At the HSE level, CuSiSe2Br (Pmn2_1) shows a calculated direct band gap of 0.95 eV. At the r²SCAN level, D022 TaPd3 (I4/mmm) shows a smallest eigenvalue of the plasma frequency tensor of 4.05 eV, a flat-surface absorptance averaged over the solar spectrum of 47 %, a localized surface plasmon resonance quality factor −ε1/ε2 at 633 nm of 0.00, a reflectance at 633 nm of 53 % and a luminous transmittance T_lum at a film thickness of 10 nm of 16 %.